Al6NiCo3Ru2 [Pmmm], point defect C_i^×, 24-site supercell by HISS => density of states within about 0.4 eV of the Fermi level 0.189 states/eV per atom, spin polarisation near the Fermi level 2.46 %, net spin moment of the cell 6.144 μB, largest spin moment on one atom 1.310 μB
CuRuW2Nb4 [R-3m] by DFT (r2SCAN) => density of states within about 0.4 eV of the Fermi level 0.547 states/eV per atom
ZnPd6Zr [P4/mmm], point defect V_Zn^×, 32-site supercell by DFT (PBEsol) => density of states within about 0.4 eV of the Fermi level 0.726 states/eV per atom
Al3MnLa [Pm-3m] by WC => density of states within about 0.4 eV of the Fermi level 0.384 states/eV per atom
Ti4SnSiN2 [P-6m2], neutral Sn-on-Ti antisite (site 2 of 2), 32-atom cell by DFT (r2SCAN) => density of states within about 0.4 eV of the Fermi level 0.547 states/eV per atom
Ni6CoGe4 [P3m1], point defect V_Ge^× (next to 8 Ni), 33-site supercell by hybrid DFT (HSE06) => density of states within about 0.4 eV of the Fermi level 0.374 states/eV per atom
CrMoTa2N4 [P-6m2], vanadium replacing Cr, 1 in every 4 substituted by hybrid DFT (HSE06) => density of states within about 0.4 eV of the Fermi level 0.288 states/eV per atom
Pd8Pt [I4/mmm], point defect V_Pd^× (next to 10 Pd and 2 Pt), 27-site supercell by DFT (PBEsol) => density of states within about 0.4 eV of the Fermi level 1.659 states/eV per atom
MnCr5Si2 [P-4m2], point defect V_Mn^×, 32-site supercell by r2SCAN+rVV10 => density of states within about 0.4 eV of the Fermi level 0.717 states/eV per atom
vanadium digermanide [Fmmm] by DFT (r2SCAN) => density of states within about 0.4 eV of the Fermi level 0.448 states/eV per atom
Fe2CoPt3 [P4/mmm], Ni substituting for Co, 25% Ni by DFT (r2SCAN) => density of states within about 0.4 eV of the Fermi level 0.679 states/eV per atom, spin polarisation near the Fermi level -56.40 %, net spin moment of the cell 37.04 μB, largest spin moment on one atom 3.289 μB
AlPt3 [P4/mbm] by rMS-RPBEl => density of states within about 0.4 eV of the Fermi level 0.520 states/eV per atom
Cu3AsSSe3 [Cm], point defect Ge_As, 1 in every 4 substituted by hybrid DFT (HSE06) => density of states within about 0.4 eV of the Fermi level 0.271 states/eV per atom
Al2InSc5 [I4/mcm], point defect V_Sc^× (12-fold site), 32-site supercell by hybrid DFT (HSE06) => density of states within about 0.4 eV of the Fermi level 0.695 states/eV per atom
Cu2Ag3La2 [C2/m], point defect V_La^×, 28-site supercell by r2SCAN+rVV10+SOC => density of states within about 0.4 eV of the Fermi level 0.550 states/eV per atom
AlGa3Ba2 [Fmmm], point defect V_Ba^× (next to 2 Al and 10 Ga), 24-site supercell by DFT (r2SCAN) => density of states within about 0.4 eV of the Fermi level 0.614 states/eV per atom